Computed values

rhombohedral BiAlO3 [R3c], -1.5% biaxial strain in the (0001) plane by DFT (LDA) => electron effective mass 0.35 m_0
Mg3Cd2Zn3O8 [P3m1, no. 156], +1.5% uniaxial strain along [1-100] by PBE+D3 => electron effective mass 0.19 m_0
CdHgZnS3 [Imm2, no. 44] by DFT-PBEsol => electron effective mass 0.08 m_0
AlNbO4 [P-4m2, no. 115] by DFT-PBE (remark: doubtful) => electron effective mass 0.72 m_0